DFT results

According to r2SCAN+U, monoclinic Cr5F13 (No. 12) has a density ρ of 3.71 g cm⁻³ and an energy above the convex hull of competing phases of 38 meV atom⁻¹.